Computed values

| Crystal | Case | Functional | Remark | Binding energy of H relative to interstitial H at 6.0 Å into the amorphous InGaZnO4, positive for bound, EF at the a-InGaZnO4 midgap [eV] |
|---|---|---|---|---|
| an O vacancy with added H near the interface of amorphous SiO2 on amorphous InGaZnO4 | 2.2 Å into the amorphous InGaZnO4 from interface 2 | r2SCAN | one site in one model; includes a wider rearrangement of the stack; an unsure charge correction; a lower structure may be missing; the passivant doesn't stay bonded at the defect; binding against interstitial H probably comes from the glass's unlike sites, not an attraction; not checked against measurements | 0.51 |